First-principles data

InGaZnO4 (P2/m), F on O's site next to N on O's site, with its cations ordered, in its lowest form at each charge; r2SCAN meta-GGA (remark: the supercell may bias an open shell's anisotropy; not checked against measurements); change in formation energy per unit tensile biaxial strain in the (001) plane for charge state +1 with the Fermi level at the valence band maximum: 38 meV/%; strain derivative of the defect formation energy under uniaxial tension along [100], charge state +1, Fermi level at the VBM: 6 meV/%
HfZrO4 (Pc), N on O's site next to a vacancy of O, an ordered alloy, in its lowest form at each charge; HSE06 hybrid DFT (remark: the supercell may bias an open shell's anisotropy; not checked against measurements); rate of change of formation energy with (001) in-plane biaxial tensile strain at charge 0: 39 meV/%; formation energy change per unit tensile strain under [100] uniaxial stress, defect charge 0: 20 meV/%